Simulation summary

With r2SCAN, we obtain for hexagonal Er1 Pd1 Sb1 (#186) a bulk modulus B<sub>0</sub> of 95 GPa.